r2SCAN+rVV10 gives a neutral W monovacancy (V$_\text{W}$) (site 3 of 3) in NbW$_3$Se$_8$ (Pmm2) (24-atom supercell) a density of states within about 0.4 eV of the Fermi energy of 0.243 states/eV per atom.
DFT (r2SCAN) predicts that Ag$_3$Sn (R$\bar{3}$m) has a density of states within about 0.4 eV of the Fermi energy of 0.305 states/eV per atom and a max. Γ phonon freq. (computed cell) of 141.2 1/cm.
DFT (PBEsol) gives N substituting for S in HfZrGe2S8 (P422) (12.5% N) a density of states within about 0.4 eV of the Fermi energy of 0.254 states/eV per atom.
optB88-vdW gives Sn$_6$C$_5$Ge (P3m1) a density of states within about 0.4 eV of the Fermi energy of 0.138 states/eV per atom.